## gaseous Si(OMe)3(OPh), name: trimethoxy(phenoxy)silane
G0W0@ωB97X-D3(BJ)//ωB97X-D3(BJ) results
EB of occupied level 13 (numbered from the HOMO, degenerate levels grouped): 15.1 eV
EB of occupied level 14 (numbered from the HOMO, degenerate levels grouped): 15.3 eV
EB of occupied level 15 (numbered from the HOMO, degenerate levels grouped): 15.7 eV
EB of occupied level 16 (numbered from the HOMO, degenerate levels grouped): 15.7 eV
EB of occupied level 17 (numbered from the HOMO, degenerate levels grouped): 16.6 eV
EB of occupied level 18 (numbered from the HOMO, degenerate levels grouped): 16.7 eV

## gaseous SiF(NMe2), name: (dimethylamido)fluorosilicon
G0W0@ωB97X-D3(BJ)//ωB97X-D3(BJ) results
EB of occupied level 7 (numbered from the HOMO, degenerate levels grouped): 16.0 eV
EB of occupied level 8 (numbered from the HOMO, degenerate levels grouped): 16.1 eV
EB of occupied level 9 (numbered from the HOMO, degenerate levels grouped): 16.8 eV
EB of occupied level 10 (numbered from the HOMO, degenerate levels grouped): 17.9 eV

## Hf(HN(CH3)2)(N(CH3)2)2(NH2)Cp adsorbed on Hf/N-terminated HfN(100)
rev-vdW-DF2 results
Hf–C bond distance in the adsorbate: 2.50 Å
longest intra-adsorbate C-C bond length: 1.45 Å

## amorphous Ga-Zn oxide (Ga:Zn = 1:1), O atom (bonded to 1 Ga and 2 Zn; 3.61 Å from the defect) at interstitial H (charge -1; as a hydroxyl; nearest metals Zn at 2.4 Å, Zn at 2.5 Å, Ga at 2.6 Å, Ga at 2.7 Å and Zn at 2.7 Å)
DFT (r2SCAN) results
remark: such values missed their lab check; a learned potential made the glass; metals trap two of the electrons; includes a lasting rearrangement of the glass
¹⁷O NMR quadrupolar coupling parameter C_Q: 5.33 MHz
ηQ: 0.27

## (111) face of Ge with one Ge–H bond per top-layer atom, ordered monolayer of the alkyne C10H18 (Ge-H* + R-C≡CH → Ge-CH=CHR*, R = octyl), 4.81 molecules per nm², 2 per cell
optB88-vdW on rev-vdW-DF2 geometries results
remark: not checked against measurements
energy change per molecule on reaction of the gas with the uncoated surface (negative if energy is released): -2.86 eV

## Si₃₀B₈O₇₂ glass (a borosilicate with cation ratio B:Si = 4:15), reaction Si-O + H2 → Si-H + H-O of one molecule with one Si-O bond, at one 1.63 Å bond picked as typical, with the attacked Si bonded to 4 O, and the leaving O to 2 Si at an angle of 124° to the bond, at the transition state
r2SCAN+rVV10 results
remark: the glass is a bond-switching model
imaginary frequency (rest of the glass fixed): 879 1/cm
Si–O distance for the scissile bond (attacked to departing atom): 1.83 Å
Si(attacked)–H(attacking, from the molecule) distance: 1.65 Å
distance of the transferred hydrogen from the incoming molecule's attacking hydrogen: 1.25 Å
internuclear distance r from the migrating H to the leaving-group O: 1.09 Å

## amorphous In-Ga-Zn oxide (In:Ga:Zn = 1:4:1), O atom (bonded to 1 In and 2 Ga; 2.39 Å from the defect) at an O vacancy holding one H (charge -1; as H on metal; the missing O was bonded to 2 Ga and 1 Zn; nearest metals Ga at 1.3 Å, Ga at 1.7 Å, Zn at 2.1 Å, Ga at 3.0 Å and Ga at 3.5 Å)
DFT (r2SCAN) results
remark: not checked against measurements; a learned potential made the glass; metals trap two of the electrons, and in HSE06 such forms are almost never as stable as charge +1; without the cell's charged background, about 0.2 eV higher per unit of positive charge; with the core hole its sign may differ
O 1s binding energy shift in the initial-state approximation, relative to the O mean in the pristine film: -0.28 eV
defect-induced initial-state shift in the O 1s binding energy of the same atom: -0.08 eV

## monoclinic ScAl₇N₈ (space group Cm), Mn_Sc, an ordered alloy
DD-RSH-CAM results
remark: less sure for a partly filled d or f shell; the carriers may be the host's own; a charge may not be stable; this method missed its lab check
(2+/3+) level relative to the valence band maximum: 0.51 eV
(2+/3+) level's depth below the conduction band minimum: 5.49 eV